DFT results

PBEsol, harmonic gives RbAgSe [P63/mmc] (element: Ag) a one-dimensional root mean square displacement of silver atoms at 298 K (PBEsol) of 0.133 Å.